Simulation summary

Cu7La3Si4 (C2/m); DFT (r2SCAN); volume-normalized absorption cross section of a small nanosphere in water (400–700 nm) 15 μm²/μm³; volume-normalized absorption cross section of a small nanosphere in water (700–1350 nm) 5.2 μm²/μm³